Relaxed structures from a DFT study of a Si vacancy near the interface of nitrided SiO2 on Si0.75Ge0.25(110) strained to Si

They can include metastable forms and reference structures, such as a clean host or a free molecule. Learned potentials proposed many of the starting structures, and made any amorphous part.

A periodic cell (Ge24H4N8O68Si130, charge +2), relaxed in HSE06:
234
Lattice="10.8886 0 0 0 11.5491 0 -0.7137 -0.4219 31.6983" pbc="T T T"
Si 1.361 7.792 0.548
Si 2.529 5.662 0.698
Si 7.754 1.789 0.89
Si 7.974 5.533 0.941
Si 6.71 7.514 0.922
Si 2.82 9.56 0.916
Si 6.551 11.353 0.947
Si 1.26 11.372 1.015
Si 2.361 1.909 1.085
Si 1.082 3.875 1.113
Si 7.975 9.475 1.052
Si 6.524 3.723 1.167
Ge 10.809 7.632 2.635
Si 9.325 1.808 2.729
Si 9.335 5.721 2.841
Si 3.794 5.752 2.756
Si 3.805 1.776 2.945
Ge 5.326 7.561 2.878
Si 3.979 9.525 2.919
Si 9.367 9.542 2.918
Si 10.729 11.45 2.905
Si 5.238 11.458 2.898
Ge 5.115 3.776 3.025
Si 10.608 3.781 2.965
Si 7.968 1.843 4.694
Si 2.515 5.71 4.737
Si 1.153 7.601 4.74
Si 6.61 -0.055 4.802
Si 1.163 3.793 4.814
Si 6.651 3.789 4.848
Si 8.01 5.716 4.798
Ge 2.535 9.53 4.82
Ge 2.486 1.82 4.897
Si 6.628 7.585 4.867
Ge 7.989 9.538 4.86
Si 1.112 11.444 4.865
Ge 9.308 1.83 6.7
Si 3.914 5.698 6.67
Si 9.354 5.738 6.724
Si 10.71 7.642 6.708
Ge 3.942 1.858 6.837
Si 5.311 3.807 6.768
Ge 10.727 3.801 6.784
Si 5.257 7.623 6.763
Si 9.343 9.535 6.818
Si 3.928 9.551 6.776
Si 10.681 11.437 6.778
Si 5.307 11.452 6.772
Si 1.18 7.66 8.649
Ge 1.192 -0.068 8.712
Si 6.647 -0.078 8.71
Si 7.973 1.85 8.696
Si 1.195 3.76 8.746
Si 6.625 3.764 8.696
Ge 2.557 5.712 8.655
Ge 7.979 5.722 8.675
Si 6.593 7.662 8.704
Si 2.578 9.539 8.702
Si 7.99 9.551 8.735
Si 2.559 1.875 8.778
Si 9.346 1.856 10.623
Ge 9.407 5.721 10.648
Si 3.916 5.752 10.62
Si -0.132 7.687 10.615
Si 5.265 7.653 10.638
Si 9.375 9.573 10.637
Si -0.185 -0.056 10.661
Ge 5.275 -0.069 10.691
Si 3.868 1.857 10.717
Si -0.148 3.743 10.662
Ge 5.257 3.791 10.65
Si 3.882 9.537 10.665
Si 6.627 7.679 12.542
Si 1.175 -0.068 12.582
Si 8.009 1.883 12.564
Si 1.187 3.755 12.597
Si 6.636 3.756 12.589
Ge 2.515 5.741 12.556
Ge 7.989 5.722 12.632
Si 1.15 7.695 12.588
Si 2.544 9.578 12.602
Ge 8.034 9.572 12.612
Si 6.66 -0.028 12.669
Si 2.543 1.834 12.661
Ge -0.205 -0.102 14.543
Ge 9.36 1.934 14.547
Si 5.239 3.729 14.463
Ge 4.017 5.769 14.477
Si 5.332 7.746 14.462
Si 3.911 9.62 14.527
Si 5.323 -0.079 14.62
Si 3.91 1.8 14.601
Si -0.079 3.878 14.561
Si 9.39 5.734 14.572
Si -0.151 7.645 14.554
Si 9.322 9.507 14.629
Si 6.563 3.783 16.357
Ge 1.371 7.714 16.418
Si 6.584 7.675 16.444
Si 1.067 -0.07 16.535
Si 2.456 1.77 16.468
Ge 7.907 1.797 16.542
Si 1.246 3.706 16.514
Ge 7.929 5.726 16.489
Si 2.562 9.729 16.458
Si 3.123 6.14 16.626
Si 8.054 9.503 16.625
Si 6.586 -0.198 16.651
O 2.384 4.761 17.134
Si 4.819 7.395 17.954
Si 5.345 3.381 18.261
Si -0.233 3.707 18.264
Si 9.48 5.695 18.25
Si 0.049 7.494 18.363
Si -0.26 -0.059 18.5
Si 3.678 1.658 18.459
Si 9.27 1.839 18.473
Si 3.732 9.388 18.454
Si 9.516 9.39 18.522
Si 5.124 -0.171 18.564
O 0.843 3.967 19.506
O 6.134 4.042 19.523
O 5.229 6.923 19.495
H 8.442 1.9 19.709
O 2.757 8.862 19.714
O 0.673 0.223 19.828
O 9.101 5.851 19.864
O 8.637 9.156 19.892
N 0.676 7.049 20.011
O 5.629 0.363 20.091
N 3.136 1.318 20.115
Si 1.822 8.06 20.782
Si 1.617 1.016 20.852
Si 10.241 6.315 20.938
Si 5.729 7.049 21.019
Si 4.586 1.187 21.069
Si 0.941 3.893 21.099
Si 5.922 3.931 21.148
O 7.278 7.306 21.151
Si 8.412 8.456 21.329
O 4.868 2.764 21.354
O 0.895 2.336 21.492
O 2.484 4.422 21.456
N 5.127 5.453 21.625
Si 3.452 5.616 21.712
O 1.096 9.183 21.684
O 7.291 3.46 21.849
N -0.243 4.887 21.834
O 9.657 7.541 21.832
O 5.125 8.263 21.906
N 2.831 7.138 21.966
O 1.936 0.102 22.121
O 8.046 9.65 22.326
O 4.672 0.565 22.539
O 8.211 0.826 22.506
Si 1.728 10.21 22.767
Si 7.796 2.346 22.972
Si 3.902 8.195 22.962
O 3.174 9.596 23.162
Si 8.005 10.935 23.299
Si 9.986 4.471 23.4
O 9.159 3.056 23.504
Si 5.507 0.71 23.932
O 6.467 2.066 23.909
O 8.948 5.606 23.872
O 0.799 10.347 24.026
O 6.543 11.013 23.996
O 0.464 4.446 24.274
O 4.343 7.635 24.389
O 9.127 10.716 24.416
O 6.766 6.806 24.747
O 4.406 0.655 25.11
Si -0.331 10.557 25.138
Si 8.158 6.103 25.209
Si 5.357 7.002 25.514
O 0.782 6.777 25.631
Si 0.909 5.143 25.672
O -0.024 0.368 25.949
O 4.73 5.58 25.868
O 9.05 7.227 25.923
O 2.382 4.59 26.042
H 7.858 4.965 26.084
O -0.247 9.252 26.082
Si -0.373 7.673 26.406
Si 4.133 -0.06 26.55
O 4.998 10.149 26.563
O -0.261 4.704 26.69
Si 3.809 4.707 26.848
O 5.556 7.763 26.924
O 2.613 11.045 26.929
O 4.688 3.361 27.068
Si -0.452 0.774 27.462
O 8.951 0.14 27.614
O 4.691 0.88 27.714
O -0.439 2.353 27.709
Si 5.631 9.191 27.689
O 7.157 9.658 27.912
O -0.266 7.427 27.991
Si -0.188 3.899 28.08
Si 4.858 2.348 28.331
O 3.539 5.367 28.296
Si 1.902 10.717 28.369
O 0.614 0.121 28.491
O 1.492 9.176 28.613
Si 8.207 10.658 28.614
O 1.268 4.166 28.697
O 9.611 4.52 29.09
O 4.808 9.215 29.103
O 6.211 2.292 29.205
Si 0.697 7.881 29.208
O 3.652 2.764 29.299
O 9.361 9.744 29.268
Si 2.309 5.221 29.358
O 1.752 6.713 29.502
O 2.969 11.045 29.555
O 7.442 0.003 29.714
O 8.606 2.395 30.026
Si 7.263 1.536 30.214
Si 4.003 10.013 30.288
Si 9.14 3.845 30.481
H 2.711 0.997 30.734
N -0.088 8.049 30.74
Si 9.695 9.367 30.799
Si 3.44 3.124 30.862
N 2.648 4.662 30.941
O 8.097 4.819 31.233
O 4.985 10.889 31.218
O 3.124 9.082 31.283
N 2.63 1.75 31.407
O -0.496 3.526 31.419
H 5.1 7.141 31.432
O 4.883 3.364 31.522
O 8.306 8.967 31.487
O -0.54 10.685 31.489

A periodic cell (Ge24H4N8O68Si130, charge +1, net moment 1 μB), relaxed in HSE06:
234
Lattice="10.8886 0 0 0 11.5491 0 -0.7137 -0.4219 31.6983" pbc="T T T"
Si 1.364 7.782 0.546
Si 2.531 5.651 0.701
Si 7.758 1.773 0.885
Si 7.983 5.513 0.949
Si 6.718 7.493 0.93
Si 2.829 9.545 0.911
Si 6.558 11.334 0.951
Si 1.269 11.359 1.02
Si 2.374 1.894 1.086
Si 1.089 3.857 1.113
Si 7.983 9.456 1.059
Si 6.527 3.706 1.169
Ge 10.818 7.608 2.642
Si 9.329 1.783 2.729
Si 3.795 5.727 2.766
Si 9.342 5.696 2.849
Si 3.813 1.748 2.948
Ge 5.332 7.534 2.885
Si 3.984 9.499 2.919
Si 9.374 9.516 2.926
Si 5.246 11.43 2.903
Si 10.737 11.425 2.91
Ge 5.12 3.751 3.029
Si 10.616 3.755 2.966
Si 7.973 1.81 4.697
Si 1.17 3.759 4.817
Si 2.522 5.677 4.756
Si 8.016 5.683 4.805
Si 1.159 7.568 4.752
Ge 2.543 9.497 4.825
Si 6.616 11.459 4.81
Ge 2.494 1.786 4.903
Si 6.654 3.757 4.855
Si 6.632 7.55 4.875
Ge 7.997 9.502 4.871
Si 1.117 11.411 4.872
Ge 9.311 1.789 6.705
Si 3.916 5.657 6.7
Si 9.358 5.697 6.733
Si 10.717 7.598 6.723
Ge 3.948 1.815 6.847
Si 5.318 3.767 6.778
Ge 10.734 3.76 6.785
Si 5.263 7.581 6.775
Si 3.932 9.509 6.786
Si 9.348 9.492 6.834
Si 5.315 11.408 6.782
Si 10.686 11.396 6.786
Si 7.976 1.8 8.701
Si 1.201 3.71 8.746
Si 6.631 3.72 8.705
Ge 2.564 5.664 8.701
Ge 7.988 5.676 8.687
Si 1.182 7.608 8.672
Si 6.595 7.611 8.718
Si 2.578 9.488 8.71
Ge 1.193 11.431 8.722
Si 6.651 11.418 8.724
Si 2.567 1.823 8.789
Si 7.998 9.498 8.755
Si 9.349 1.797 10.627
Si -0.118 7.63 10.65
Si -0.178 -0.114 10.675
Ge 5.273 -0.142 10.702
Si 3.881 1.801 10.726
Si -0.144 3.688 10.654
Ge 5.264 3.739 10.659
Si 3.914 5.693 10.688
Ge 9.413 5.669 10.662
Si 5.264 7.597 10.652
Si 3.875 9.473 10.673
Si 9.38 9.511 10.665
Si 7.974 1.796 12.539
Si 1.198 -0.119 12.584
Si 1.178 3.692 12.589
Si 6.642 3.697 12.59
Ge 7.983 5.672 12.637
Si 1.168 7.628 12.633
Si 6.614 7.617 12.561
Si 2.556 9.52 12.623
Si 6.651 -0.116 12.682
Si 2.558 1.786 12.668
Ge 2.527 5.672 12.661
Ge 8.057 9.491 12.658
Ge -0.178 -0.147 14.533
Ge 9.276 1.807 14.528
Si -0.215 3.743 14.46
Si 5.289 3.67 14.485
Si 5.331 7.678 14.495
Si 3.929 9.563 14.547
Si 5.327 -0.119 14.648
Si 3.916 1.767 14.612
Ge 4.021 5.669 14.631
Si 9.366 5.667 14.585
Si -0.082 7.519 14.632
Si 9.414 9.431 14.651
Si 1.174 3.712 16.292
Si 6.684 7.708 16.414
Si 1.098 -0.117 16.522
Si 2.448 1.792 16.474
Si 6.492 3.727 16.451
Ge 7.891 5.668 16.497
Ge 1.493 7.48 16.527
Si 2.573 9.622 16.472
Ge 7.902 1.824 16.554
Si 8.115 9.533 16.61
Si 6.612 -0.193 16.674
Si 3.469 6.08 16.934
O 3.714 4.821 18.014
Si 4.997 7.601 17.987
Si 4.95 3.729 18.223
Si -0.13 3.815 18.179
Si 9.472 5.736 18.245
Si 3.698 1.72 18.436
Si 9.369 1.917 18.409
Si 0.052 7.524 18.367
Si -0.239 -0.033 18.489
Si 9.529 9.423 18.527
Si 3.776 9.476 18.473
Si 5.112 -0.084 18.561
O 0.919 4.047 19.452
O 5.967 4.149 19.472
O 5.424 7.084 19.507
H 8.575 2.022 19.666
O 2.791 8.887 19.706
O 0.683 0.218 19.831
O 9.102 5.895 19.867
O 8.632 9.123 19.882
N 0.69 7.084 20.006
O 5.639 0.446 20.088
N 3.127 1.346 20.106
Si 1.619 1.047 20.834
Si 1.834 8.108 20.763
Si 10.258 6.355 20.926
Si 0.966 3.94 21.048
Si 4.574 1.254 21.051
Si 5.877 3.989 21.076
Si 5.779 7.115 21.063
O 7.321 7.327 21.326
O 0.881 2.384 21.43
O 4.84 2.824 21.385
Si 8.455 8.484 21.354
O 2.489 4.474 21.464
N 5.123 5.528 21.619
O 1.108 9.245 21.648
Si 3.454 5.678 21.689
O 7.265 3.506 21.763
N -0.225 4.918 21.803
O 9.717 7.585 21.842
O 5.131 8.329 21.927
N 2.826 7.195 21.963
O 1.899 0.17 22.148
O 8.123 9.716 22.318
O 4.646 0.605 22.52
O 8.207 0.884 22.464
Si 1.718 10.257 22.752
Si 7.767 2.408 22.897
Si 3.893 8.245 22.957
O 3.161 9.644 23.17
Si 8.018 11.005 23.273
O 9.127 3.113 23.45
Si 9.986 4.506 23.355
O 8.966 5.657 23.84
Si 5.502 0.754 23.891
O 6.454 2.115 23.858
O 0.774 10.341 24.011
O 6.547 11.062 23.954
O 0.444 4.458 24.264
O 4.327 7.674 24.39
O 9.115 10.812 24.426
O 6.753 6.818 24.729
O 4.424 0.679 25.098
Si -0.343 10.578 25.124
Si 8.148 6.111 25.173
Si 5.345 7.022 25.493
O 0.757 6.788 25.624
Si 0.891 5.154 25.657
O 4.715 5.602 25.857
O 9.024 7.219 25.938
O 0.007 0.369 25.956
O 2.368 4.608 26.038
H 7.849 4.949 26.017
O -0.291 9.263 26.063
Si -0.398 7.684 26.395
Si 4.151 -0.044 26.53
O 5.025 10.17 26.555
O -0.263 4.707 26.691
Si 3.799 4.724 26.834
O 5.556 7.774 26.91
O 2.635 11.045 26.922
O 4.682 3.38 27.062
Si -0.433 0.773 27.461
O 8.971 0.138 27.615
O 4.693 0.897 27.703
O -0.431 2.352 27.713
Si 5.643 9.198 27.675
O 7.172 9.652 27.905
O -0.272 7.446 27.984
Si -0.183 3.9 28.077
Si 4.859 2.362 28.321
O 3.537 5.375 28.29
Si 1.921 10.717 28.36
O 0.635 0.124 28.492
O 1.503 9.177 28.606
Si 8.216 10.658 28.607
O 1.273 4.162 28.696
O 9.619 4.515 29.096
O 4.82 9.216 29.092
O 6.212 2.303 29.198
Si 0.698 7.885 29.199
O 3.656 2.771 29.296
O 9.366 9.749 29.275
Si 2.311 5.22 29.355
O 1.745 6.71 29.493
O 2.984 11.041 29.551
O 7.435 0.005 29.694
O 8.606 2.387 30.02
Si 7.258 1.535 30.205
Si 4.014 10.004 30.283
Si 9.148 3.831 30.482
H 2.719 0.993 30.728
N -0.083 8.046 30.736
Si 9.7 9.362 30.803
Si 3.444 3.123 30.861
N 2.651 4.661 30.939
O 8.108 4.804 31.239
O 4.995 10.871 31.22
O 3.13 9.071 31.273
N 2.635 1.746 31.403
O -0.487 3.5 31.417
H 5.112 7.119 31.436
O 4.885 3.36 31.524
O 8.312 8.956 31.49
O -0.536 10.677 31.495

A periodic cell (Ge24H4N8O68Si130, charge +1, net moment 1 μB), relaxed in HSE06:
234
Lattice="10.8886 0 0 0 11.5491 0 -0.7137 -0.4219 31.6983" pbc="T T T"
Si 1.359 7.788 0.533
Si 2.522 5.652 0.691
Si 7.748 1.776 0.881
Si 7.97 5.52 0.941
Si 6.707 7.505 0.928
Si 2.82 9.553 0.907
Si 6.542 11.342 0.94
Si 1.252 11.363 1.022
Si 2.352 1.901 1.096
Si 1.073 3.868 1.122
Si 7.972 9.467 1.054
Si 6.519 3.709 1.169
Ge 10.804 7.629 2.63
Si 9.311 1.804 2.732
Si 3.784 5.745 2.757
Si 9.325 5.719 2.846
Ge 5.319 7.555 2.884
Si 3.97 9.522 2.919
Si 9.357 9.538 2.925
Si 10.72 11.445 2.913
Si 5.232 11.451 2.898
Si 3.798 1.772 2.954
Ge 5.111 3.771 3.031
Si 10.598 3.776 2.975
Si 7.958 1.843 4.704
Si 2.505 5.708 4.742
Si 1.141 7.601 4.739
Si 6.596 -0.053 4.81
Si 1.151 3.793 4.827
Si 7.999 5.715 4.806
Ge 2.526 9.529 4.822
Ge 2.477 1.818 4.906
Si 6.636 3.789 4.864
Si 6.612 7.585 4.88
Ge 7.978 9.536 4.869
Si 1.099 11.445 4.875
Ge 9.295 1.834 6.714
Si 3.893 5.702 6.686
Si 9.343 5.742 6.735
Si 10.701 7.644 6.707
Si 5.294 3.81 6.785
Ge 10.72 3.801 6.803
Si 5.239 7.626 6.778
Si 9.33 9.539 6.83
Si 3.907 9.56 6.787
Si 10.671 11.44 6.791
Si 5.291 11.457 6.782
Ge 3.919 1.862 6.855
Ge 1.154 -0.057 8.746
Si 6.628 -0.065 8.724
Si 7.959 1.86 8.711
Si 6.609 3.773 8.713
Ge 2.533 5.718 8.676
Ge 7.968 5.725 8.685
Si 1.161 7.674 8.655
Si 6.582 7.667 8.715
Si 2.562 9.553 8.719
Si 7.97 9.561 8.743
Si 2.544 1.873 8.804
Si 1.176 3.764 8.78
Si 3.913 5.764 10.637
Si -0.172 7.708 10.604
Ge 5.285 -0.055 10.723
Si -0.233 -0.036 10.703
Si 3.858 1.865 10.741
Si 9.292 1.892 10.667
Si -0.171 3.752 10.697
Ge 5.247 3.798 10.674
Ge 9.382 5.73 10.67
Si 5.263 7.659 10.654
Si 3.884 9.551 10.672
Si 9.326 9.584 10.665
Ge 2.47 5.761 12.545
Si 1.175 -0.059 12.588
Si 7.981 1.952 12.642
Si 1.173 3.766 12.634
Si 6.579 7.647 12.592
Si 1.119 7.718 12.56
Si 2.544 9.586 12.595
Si 6.675 0.007 12.712
Si 2.541 1.846 12.684
Si 6.53 3.823 12.678
Ge 7.976 5.715 12.665
Ge 8.001 9.556 12.664
Ge -0.183 -0.1 14.546
Si -0.145 7.62 14.54
Si 5.258 7.75 14.516
Si 3.941 9.682 14.499
Si 3.886 1.847 14.64
Ge 9.416 1.964 14.589
Si 5.086 3.861 14.578
Si 9.397 5.713 14.598
Si 5.343 -0.017 14.653
Si 0.011 3.913 14.66
Ge 3.682 5.946 14.672
Si 9.347 9.516 14.65
Ge 1.562 7.48 16.255
Si 6.52 3.722 16.391
Si 6.605 7.644 16.422
Si 2.598 9.638 16.402
Si 1.099 -0.09 16.53
Si 2.463 1.83 16.523
Ge 7.942 1.816 16.526
Ge 7.915 5.66 16.493
Si 1.54 3.991 16.579
Si 8.062 9.484 16.623
Si 6.619 -0.185 16.675
Si 3.531 5.353 17.98
Si 4.962 7.402 18.057
Si 5.151 3.607 18.241
Si 9.505 5.666 18.238
Si -0.047 3.764 18.251
Si 0.156 7.401 18.269
Si 9.397 1.894 18.391
Si 3.747 9.352 18.413
Si -0.228 -0.077 18.495
Si 3.741 1.658 18.45
Si 9.582 9.341 18.473
Si 5.116 -0.197 18.561
O 6.193 4.031 19.459
O 5.67 7.212 19.519
O 0.919 3.955 19.571
O 3.171 5.649 19.557
O 2.689 8.918 19.608
H 8.632 2.038 19.66
O 0.688 0.214 19.821
O 9.124 5.864 19.84
O 8.749 8.959 19.836
N 0.665 7.065 19.942
O 5.625 0.315 20.086
N 3.147 1.318 20.097
Si 1.842 8.059 20.721
Si 1.641 1.003 20.852
Si 10.289 6.298 20.912
Si 4.604 1.206 21.04
Si 5.945 3.982 21.072
Si 5.85 7.046 21.116
Si 1.023 3.876 21.184
Si 3.416 5.614 21.177
O 4.927 2.768 21.28
O 7.391 7.276 21.421
Si 8.527 8.418 21.355
O 0.896 2.298 21.507
N 5.145 5.479 21.505
O 1.092 9.188 21.611
O 2.488 4.39 21.68
O 7.304 3.503 21.822
N -0.238 4.869 21.82
N 2.852 7.129 21.804
O 9.786 7.524 21.856
O 5.171 8.236 21.983
O 1.971 0.067 22.105
O 8.208 9.725 22.227
O 4.66 0.595 22.519
O 8.234 0.873 22.455
Si 1.736 10.165 22.725
Si 7.794 2.387 22.93
Si 3.85 8.081 22.904
O 3.145 9.505 23.149
Si 8.046 10.976 23.229
Si 9.976 4.491 23.375
O 9.146 3.082 23.508
Si 5.53 0.713 23.884
O 6.483 2.068 23.883
O 8.947 5.635 23.857
O 6.567 11.011 23.899
O 0.782 10.324 23.977
O 0.434 4.444 24.283
O 4.256 7.55 24.376
O 9.12 10.765 24.402
O 6.738 6.819 24.73
O 4.453 0.645 25.095
Si -0.331 10.557 25.092
Si 8.131 6.114 25.177
Si 5.312 6.979 25.473
O 0.759 6.782 25.631
Si 0.896 5.149 25.657
O -0.005 0.355 25.929
O 4.761 5.543 25.899
O 9.019 7.23 25.923
H 7.836 4.971 26.049
O 2.365 4.602 26.057
O -0.27 9.259 26.057
Si -0.401 7.68 26.383
Si 4.158 -0.069 26.521
O 5.028 10.147 26.549
O -0.256 4.71 26.705
Si 3.799 4.693 26.841
O 5.517 7.749 26.896
O 2.637 11.029 26.913
O 4.652 3.33 27.071
Si -0.447 0.754 27.433
O 8.955 0.117 27.599
O 4.696 0.855 27.714
O -0.451 2.333 27.702
Si 5.628 9.164 27.664
O 7.158 9.62 27.918
O -0.29 7.449 27.979
Si -0.191 3.879 28.071
Si 4.843 2.324 28.326
O 3.533 5.339 28.305
Si 1.913 10.704 28.343
O 0.621 0.103 28.467
O 1.507 9.162 28.608
Si 8.203 10.64 28.593
O 1.26 4.122 28.716
O 9.612 4.5 29.095
O 4.804 9.204 29.089
O 6.198 2.287 29.209
Si 0.689 7.874 29.185
O 3.644 2.728 29.312
Si 2.295 5.197 29.349
O 9.358 9.744 29.273
O 1.72 6.685 29.489
O 2.964 11.036 29.548
O 7.435 -0.008 29.692
O 8.597 2.38 30.032
Si 7.253 1.521 30.198
Si 4.002 10.004 30.269
Si 9.135 3.829 30.48
H 2.687 0.988 30.738
N -0.086 8.048 30.731
Si 9.694 9.361 30.797
Si 3.43 3.109 30.864
N 2.638 4.649 30.941
O 8.094 4.808 31.235
O 4.983 10.874 31.211
O 3.126 9.078 31.28
N 2.623 1.736 31.421
O -0.513 3.507 31.436
H 5.095 7.134 31.439
O 4.867 3.357 31.535
O 8.31 8.953 31.497
O -0.549 10.677 31.499

A periodic cell (Ge24H4N8O68Si130), relaxed in HSE06:
234
Lattice="10.8886 0 0 0 11.5491 0 -0.7137 -0.4219 31.6983" pbc="T T T"
Si 1.364 7.786 0.551
Si 2.532 5.654 0.704
Si 7.757 1.776 0.889
Si 6.722 7.498 0.934
Si 2.83 9.548 0.916
Si 7.987 5.517 0.952
Si 6.555 11.337 0.953
Si 1.271 11.364 1.024
Si 2.377 1.899 1.094
Si 1.09 3.86 1.119
Si 7.985 9.463 1.063
Si 6.528 3.712 1.172
Ge 10.819 7.617 2.648
Si 9.329 1.792 2.734
Si 3.796 5.736 2.768
Si 9.344 5.704 2.853
Ge 5.334 7.543 2.889
Si 3.984 9.507 2.923
Si 9.375 9.527 2.93
Si 5.247 11.439 2.906
Si 10.74 11.435 2.914
Si 3.814 1.758 2.956
Ge 5.124 3.76 3.033
Si 10.619 3.763 2.973
Si 7.977 1.822 4.705
Si 1.171 3.771 4.827
Si 2.525 5.689 4.758
Si 8.019 5.695 4.812
Si 1.161 7.581 4.758
Ge 2.546 9.51 4.832
Si 6.617 11.472 4.815
Ge 2.498 1.799 4.912
Si 6.657 3.769 4.861
Si 6.634 7.562 4.881
Ge 7.999 9.515 4.877
Si 1.118 11.425 4.877
Ge 9.314 1.805 6.715
Si 3.918 5.673 6.702
Si 9.36 5.713 6.742
Si 10.72 7.615 6.729
Ge -0.151 3.776 6.8
Si 5.321 3.783 6.784
Si 5.266 7.597 6.781
Si 3.936 9.525 6.793
Si 9.349 9.509 6.84
Si 5.318 11.426 6.79
Si 10.691 11.412 6.794
Ge 3.95 1.832 6.858
Ge 1.196 -0.099 8.733
Si 6.652 -0.11 8.733
Si 7.979 1.821 8.712
Si 6.631 3.739 8.714
Ge 2.568 5.684 8.702
Ge 7.992 5.694 8.698
Si 1.187 7.63 8.677
Si 6.599 7.63 8.726
Si 2.586 9.509 8.72
Si 2.568 1.844 8.8
Si 1.203 3.731 8.764
Si 8 9.519 8.761
Si 9.352 1.822 10.639
Si -0.177 -0.091 10.685
Ge 5.281 -0.106 10.718
Si 3.876 1.826 10.74
Si -0.139 3.71 10.679
Ge 5.266 3.761 10.669
Si 3.916 5.718 10.685
Ge 9.416 5.691 10.674
Si 5.271 7.618 10.661
Si -0.116 7.654 10.654
Si 3.887 9.5 10.685
Si 9.38 9.535 10.671
Si 1.195 -0.1 12.599
Si 8.012 1.842 12.574
Si 1.179 3.72 12.621
Si 6.646 3.721 12.601
Si 1.166 7.648 12.635
Si 6.616 7.637 12.576
Si 2.556 9.541 12.627
Si 6.666 -0.067 12.696
Si 2.555 1.81 12.686
Ge 2.535 5.691 12.653
Ge 7.991 5.691 12.651
Ge 8.042 9.525 12.655
Ge -0.193 -0.125 14.545
Si 5.276 3.705 14.483
Si 5.321 7.691 14.499
Si 3.933 9.588 14.548
Si 5.326 -0.091 14.649
Si 3.913 1.795 14.633
Ge 9.347 1.886 14.555
Si -0.102 3.816 14.575
Ge 4.004 5.712 14.631
Si 9.385 5.686 14.592
Si -0.115 7.572 14.619
Si 9.374 9.461 14.652
Si 6.512 3.725 16.435
Si 1.414 3.977 16.373
Si 1.116 -0.053 16.512
Ge 7.917 1.823 16.542
Si 2.425 1.878 16.486
Ge 7.885 5.683 16.486
Ge 1.489 7.55 16.465
Si 6.597 7.676 16.46
Si 2.564 9.677 16.461
Si 8.064 9.5 16.614
Si 6.616 -0.191 16.67
Si 3.156 5.789 16.871
Si 4.797 7.421 17.927
Si -0.075 3.82 18.124
O 3.773 4.75 18.087
Si 5.006 3.673 18.231
Si 9.491 5.721 18.21
Si 0.047 7.532 18.326
Si 3.723 1.671 18.416
Si 9.404 1.942 18.38
Si 3.772 9.41 18.439
Si -0.236 -0.025 18.462
Si 9.528 9.428 18.499
Si 5.11 -0.148 18.553
O 0.906 4.05 19.461
O 6.036 4.095 19.477
O 5.296 7.03 19.488
H 8.632 2.078 19.65
O 2.775 8.91 19.713
O 0.678 0.203 19.821
O 9.117 5.852 19.838
O 8.652 9.17 19.88
N 0.683 7.079 19.983
O 5.634 0.39 20.088
N 3.134 1.328 20.099
Si 1.828 8.094 20.742
Si 1.623 1.028 20.816
Si 10.258 6.335 20.895
Si 4.58 1.223 21.036
Si 0.963 3.92 21.045
Si 5.752 7.085 21.008
Si 5.899 3.959 21.073
O 7.303 7.321 21.202
Si 8.439 8.47 21.311
O 0.884 2.362 21.426
O 4.867 2.788 21.381
O 2.488 4.445 21.473
N 5.131 5.492 21.61
Si 3.462 5.649 21.655
O 1.095 9.205 21.665
O 7.281 3.49 21.787
N -0.223 4.908 21.804
O 9.685 7.553 21.813
N 2.833 7.169 21.936
O 5.149 8.289 21.926
O 1.896 0.143 22.131
O 8.093 9.67 22.32
O 4.651 0.585 22.517
O 8.209 0.856 22.464
Si 1.725 10.232 22.739
Si 7.78 2.383 22.902
Si 3.895 8.214 22.931
O 3.17 9.619 23.149
Si 9.987 4.491 23.345
Si 8.014 10.97 23.259
O 9.141 3.088 23.459
O 8.961 5.634 23.844
Si 5.509 0.734 23.883
O 6.468 2.09 23.868
O 0.804 10.33 24.02
O 6.55 11.039 23.96
O 0.44 4.447 24.269
O 4.32 7.659 24.382
O 9.126 10.778 24.403
O 6.753 6.81 24.729
O 4.429 0.67 25.096
Si -0.335 10.563 25.108
Si 8.146 6.099 25.17
Si 5.34 7.018 25.482
O 0.759 6.78 25.63
Si 0.889 5.145 25.654
O -0.004 0.358 25.946
O 4.715 5.598 25.862
O 9.024 7.207 25.935
O 2.365 4.6 26.042
H 7.843 4.945 26.024
O -0.29 9.255 26.062
Si -0.4 7.677 26.392
Si 4.152 -0.048 26.524
O 5.031 10.171 26.56
O -0.261 4.701 26.697
Si 3.797 4.721 26.834
O 5.551 7.771 26.903
O 2.637 11.037 26.918
O 4.681 3.377 27.065
Si -0.438 0.762 27.451
O 8.964 0.132 27.614
O 4.685 0.895 27.703
O -0.432 2.341 27.709
Si 5.641 9.19 27.674
O 7.172 9.64 27.915
O -0.28 7.446 27.985
Si -0.183 3.889 28.077
Si 4.856 2.358 28.322
O 3.532 5.37 28.292
Si 1.921 10.71 28.354
O 0.633 0.114 28.482
O 1.504 9.169 28.604
Si 8.214 10.654 28.609
O 1.273 4.147 28.702
O 9.62 4.505 29.097
O 4.816 9.21 29.092
O 6.211 2.297 29.197
Si 0.693 7.881 29.198
O 3.657 2.768 29.301
O 9.368 9.751 29.277
Si 2.306 5.213 29.355
O 1.734 6.7 29.489
O 2.981 11.036 29.548
O 7.434 0.002 29.696
O 8.604 2.384 30.024
Si 7.256 1.532 30.209
Si 4.012 10.002 30.282
Si 9.15 3.827 30.486
H 2.718 0.996 30.733
N -0.083 8.048 30.737
Si 9.703 9.366 30.806
Si 3.446 3.125 30.865
N 2.651 4.662 30.94
O 8.112 4.804 31.241
O 4.994 10.87 31.218
O 3.128 9.07 31.274
N 2.639 1.748 31.409
O -0.486 3.495 31.42
H 5.121 7.126 31.436
O 4.889 3.367 31.523
O 8.313 8.964 31.491
O -0.53 10.682 31.494
